Calculated properties

We ran r2SCAN on orthorhombic CSnZr3 (Cmcm) and found that its states at the Fermi level per eV per atom of its element (Zr 4d) is 0.69, its states at the Fermi level per eV per atom of its element (Sn 5s) is 0.011, its states at the Fermi level per eV per atom of its element (Sn 5p) is 0.14 and its states at the Fermi level per eV per atom of its element (C 2p) is 0.061.
We ran r²SCAN+rVV10 on monoclinic InS4Tl2U (P2/m) and found that its states at the Fermi level per eV per atom of its element (Tl 6s) is 0.006, its states at the Fermi level per eV per atom of its element (Tl 6p) is 0.13, its states at the Fermi level per eV per atom of its element (In 5s) is 0.38, its states at the Fermi level per eV per atom of its element (In 5p) is 0.017, its states at the Fermi level per eV per atom of its element (U 6d) is 0.33 and its states at the Fermi level per eV per atom of its element (U 5f) is 0.56.
When orthorhombic Mg2PtY (Cmcm) is calculated with r2SCAN, the states at the Fermi level per eV per atom of its element (Y 4d) is 0.95 and the states at the Fermi level per eV per atom of its element (Pt 5d) is 0.15.
When tetragonal AgGe4Ir3Sr2 (P-4m2) is calculated with r2SCAN, the states at the Fermi level per eV per atom of its element (Sr 4d) is 0.50, the states at the Fermi level per eV per atom of its element (Ir 5d) is 0.69, the states at the Fermi level per eV per atom of its element (Ag 4d) is 0.098, the states at the Fermi level per eV per atom of its element (Ge 4s) is 0.045 and the states at the Fermi level per eV per atom of its element (Ge 4p) is 0.48.
We ran r2SCAN on Mn3Si4 (I4/mmm) and found that its states at the Fermi level per eV per atom of its element (Mn 3d) is 0.73 and its states at the Fermi level per eV per atom of its element (Si 3p) is 0.069.
We ran r2SCAN on Pd8Cu2Ag (C2/m) and found that its states at the Fermi level per eV per atom of its element (Pd 4d) is 1.28, its states at the Fermi level per eV per atom of its element (Cu 3d) is 0.38 and its states at the Fermi level per eV per atom of its element (Ag 4d) is 0.15.
We ran r2SCAN on cubic InY7 (Fm-3m) and found that its states at the Fermi level per eV per atom of its element (Y 4d) is 0.61, its states at the Fermi level per eV per atom of its element (In 5s) is 0.005 and its states at the Fermi level per eV per atom of its element (In 5p) is 0.28.
When rhombohedral CaCu8Mg3 (R3m) is calculated with r2SCAN, the states at the Fermi level per eV per atom of its element (Ca 3d) is 0.56 and the states at the Fermi level per eV per atom of its element (Cu 3d) is 0.095.
We ran r2SCAN on Au3GaSb (P21/m) and found that its states at the Fermi level per eV per atom of its element (Au 5d) is 0.088, its states at the Fermi level per eV per atom of its element (Ga 4s) is 0.11, its states at the Fermi level per eV per atom of its element (Ga 4p) is 0.37, its states at the Fermi level per eV per atom of its element (Sb 5s) is 0.039 and its states at the Fermi level per eV per atom of its element (Sb 5p) is 0.53.
When orthorhombic LaPtZn (Pnma) is calculated with r2SCAN, the states at the Fermi level per eV per atom of its element (La 5d) is 1.08, the states at the Fermi level per eV per atom of its element (La 4f) is 0.12, the states at the Fermi level per eV per atom of its element (Pt 5d) is 0.16 and the states at the Fermi level per eV per atom of its element (Zn 3d) is 0.008.
We ran r2SCAN on cubic CrSTe (F-43m) and found that its states at the Fermi level per eV per atom of its element (Cr 3d) is 0.56, its states at the Fermi level per eV per atom of its element (Te 5s) is 0.012, its states at the Fermi level per eV per atom of its element (Te 5p) is 0.68 and its states at the Fermi level per eV per atom of its element (S 3p) is 0.29.
We ran r2SCAN on orthorhombic Au2GaZn2 (Pmmn) and found that its states at the Fermi level per eV per atom of its element (Au 5d) is 0.073, its states at the Fermi level per eV per atom of its element (Zn 3d) is 0.007, its states at the Fermi level per eV per atom of its element (Ga 4s) is 0.094 and its states at the Fermi level per eV per atom of its element (Ga 4p) is 0.47.
We ran r2SCAN on tetragonal AgGa2Sr5 (I4/mcm) and found that its states at the Fermi level per eV per atom of its element (Sr 4d) is 0.59, its states at the Fermi level per eV per atom of its element (Ag 4d) is 0.021, its states at the Fermi level per eV per atom of its element (Ga 4s) is 0.010 and its states at the Fermi level per eV per atom of its element (Ga 4p) is 0.72.
When TaMn5Al4 (P4/mmm) is calculated with r2SCAN, the states at the Fermi level per eV per atom of its element (Ta 5d) is 0.53, the states at the Fermi level per eV per atom of its element (Mn 3d) is 0.43 and the states at the Fermi level per eV per atom of its element (Al 3p) is 0.21.
When orthorhombic PScV (Pnma) is calculated with r2SCAN, the states at the Fermi level per eV per atom of its element (Sc 3d) is 0.55, the states at the Fermi level per eV per atom of its element (V 3d) is 0.81 and the states at the Fermi level per eV per atom of its element (P 3p) is 0.048.
We ran r2SCAN on triclinic Al3Ga4Zn4 (P-1) and found that its states at the Fermi level per eV per atom of its element (Zn 3d) is 0.012, its states at the Fermi level per eV per atom of its element (Ga 4s) is 0.11, its states at the Fermi level per eV per atom of its element (Ga 4p) is 0.29 and its states at the Fermi level per eV per atom of its element (Al 3p) is 0.27.
We ran r2SCAN on Ag2In (I4/mmm) and found that its states at the Fermi level per eV per atom of its element (Ag 4d) is 0.043, its states at the Fermi level per eV per atom of its element (In 5s) is 0.14 and its states at the Fermi level per eV per atom of its element (In 5p) is 0.38.
When monoclinic CoSiTi (P2_1/m) is calculated with r2SCAN, the states at the Fermi level per eV per atom of its element (Ti 3d) is 0.50, the states at the Fermi level per eV per atom of its element (Co 3d) is 0.51 and the states at the Fermi level per eV per atom of its element (Si 3p) is 0.11.
When La2RuRh4B4 (Fmmm) is calculated with r2SCAN, the states at the Fermi level per eV per atom of its element (La 5d) is 0.24, the states at the Fermi level per eV per atom of its element (La 4f) is 0.033, the states at the Fermi level per eV per atom of its element (Ru 4d) is 0.16, the states at the Fermi level per eV per atom of its element (Rh 4d) is 0.096 and the states at the Fermi level per eV per atom of its element (B 2p) is 0.086.
When hexagonal IrScSn (P-62m) is calculated with r2SCAN, the states at the Fermi level per eV per atom of its element (Sc 3d) is 0.43, the states at the Fermi level per eV per atom of its element (Ir 5d) is 0.41, the states at the Fermi level per eV per atom of its element (Sn 5s) is 0.015 and the states at the Fermi level per eV per atom of its element (Sn 5p) is 0.39.
We ran r²SCAN+rVV10 on orthorhombic Au3Bi2Sb (Cmcm) and found that its states at the Fermi level per eV per atom of its element (Au 5d) is 0.11, its states at the Fermi level per eV per atom of its element (Bi 6s) is 0.027, its states at the Fermi level per eV per atom of its element (Bi 6p) is 0.59, its states at the Fermi level per eV per atom of its element (Sb 5s) is 0.048 and its states at the Fermi level per eV per atom of its element (Sb 5p) is 0.62.
We ran r2SCAN on hexagonal BGe3Tb5 (P6_3/mcm) and found that its states at the Fermi level per eV per atom of its element (Tb 5d) is 0.86, its states at the Fermi level per eV per atom of its element (Ge 4s) is 0.011, its states at the Fermi level per eV per atom of its element (Ge 4p) is 0.44 and its states at the Fermi level per eV per atom of its element (B 2p) is 1.15.
When tetragonal CrV7 (I4/mmm) is calculated with r2SCAN, the states at the Fermi level per eV per atom of its element (V 3d) is 1.33 and the states at the Fermi level per eV per atom of its element (Cr 3d) is 1.14.
We ran r2SCAN on orthorhombic AlCaRh (Pbcm) and found that its states at the Fermi level per eV per atom of its element (Ca 3d) is 0.31, its states at the Fermi level per eV per atom of its element (Rh 4d) is 0.44 and its states at the Fermi level per eV per atom of its element (Al 3p) is 0.55.
When tetragonal MnMoTiV (P4mm) is calculated with r2SCAN, the states at the Fermi level per eV per atom of its element (Ti 3d) is 1.32, the states at the Fermi level per eV per atom of its element (V 3d) is 0.90, the states at the Fermi level per eV per atom of its element (Mo 4d) is 0.78 and the states at the Fermi level per eV per atom of its element (Mn 3d) is 0.95.
We ran r2SCAN on monoclinic CuSi2Y2 (C2/m) and found that its states at the Fermi level per eV per atom of its element (Y 4d) is 0.67, its states at the Fermi level per eV per atom of its element (Cu 3d) is 0.082 and its states at the Fermi level per eV per atom of its element (Si 3p) is 0.19.
When cubic Mn5PdS8 (F-43m) is calculated with r2SCAN, the states at the Fermi level per eV per atom of its element (Mn 3d) is 0.34, the states at the Fermi level per eV per atom of its element (Pd 4d) is 0.37 and the states at the Fermi level per eV per atom of its element (S 3p) is 0.32.
When orthorhombic GaGe2Rh (Cmcm) is calculated with r2SCAN, the states at the Fermi level per eV per atom of its element (Rh 4d) is 0.27, the states at the Fermi level per eV per atom of its element (Ga 4s) is 0.024, the states at the Fermi level per eV per atom of its element (Ga 4p) is 0.11, the states at the Fermi level per eV per atom of its element (Ge 4s) is 0.097 and the states at the Fermi level per eV per atom of its element (Ge 4p) is 0.098.
When Mn2Pd7Au3 (Fmmm) is calculated with r2SCAN, the states at the Fermi level per eV per atom of its element (Mn 3d) is 0.15, the states at the Fermi level per eV per atom of its element (Pd 4d) is 0.59 and the states at the Fermi level per eV per atom of its element (Au 5d) is 0.13.
We ran r2SCAN on monoclinic Ge4Sc5 (C2/m) and found that its states at the Fermi level per eV per atom of its element (Sc 3d) is 0.55, its states at the Fermi level per eV per atom of its element (Ge 4s) is 0.007 and its states at the Fermi level per eV per atom of its element (Ge 4p) is 0.12.
When trigonal LaMgNi2Zn2 (P-3m1) is calculated with r2SCAN, the states at the Fermi level per eV per atom of its element (La 5d) is 0.61, the states at the Fermi level per eV per atom of its element (La 4f) is 0.084, the states at the Fermi level per eV per atom of its element (Ni 3d) is 0.36 and the states at the Fermi level per eV per atom of its element (Zn 3d) is 0.007.
We ran r²SCAN+rVV10 on PdPtSe4 (P2/m) and found that its states at the Fermi level per eV per atom of its element (Pd 4d) is 0.35, its states at the Fermi level per eV per atom of its element (Pt 5d) is 0.18 and its states at the Fermi level per eV per atom of its element (Se 4p) is 0.30.